formula & symmetry & case & functional & remark & result & measured \\
\hline
CdZn4S5 & Cm & neutral Zn vacancy (site 1 of 4), 30-atom cell & PBE & doubtful: the moment doesn't fit the electron count, so bands are partly filled on this k-mesh & net spin moment of the cell 0.862 μB; largest spin moment on one atom 0.094 μB & - \\
(100) Ni$_{3}$Cu surface & #139 & thickness t = 3.5 Å & SevenNet-l3i5 (machine-learned potential) & - & surface energy 1.8 J/m² & - \\
ordered Si$_{0.5}$Ge$_{0.5}$ & #1 & neutral silicon on the germanium site (site 1 of 5), supercell of 30 atoms & B3LYP & doubtful: the step to a band edge, which was taken from another method's bands, may not hold here & calculated widest gap near the Fermi level 1.606 eV; calculated gap between filled and empty levels 1.606 eV & Si0.5Ge0.5 (alloy, amorphous): optical gap = 1.43 eV (film, hydrogenated a-Si,Ge:H, about 50 at.% Ge, magnetron sputtered, Tauc plot) \\
(11-20) Cd$_{2}$ZnTe$_{3}$ surface & #156 & thickness t = 9.1 Å & AM05 & doubtful: it includes the strain energy of another functional's geometry & surface energy 0.2 J/m² & - \\